Computed values

the gas-phase ion-pair formation e⁻ + CoHCl → CoCl⁺ + H⁻ + e⁻ by PBE0-D3(BJ)//ωB97X-D3(BJ) (remark: not checked against measurements) -> 0 K thermochemical limit for the reaction 10.66 eV
gas-phase DEA reaction NiClBr + e⁻ → NiBr⁻ + Cl by B2GP-PLYP-D3(BJ)//ωB97X-D3(BJ) (remark: not checked against measurements; a ground state's spin is unsure; an electronic state is unsure) -> 0 K thermochemical limit for the reaction 2.55 eV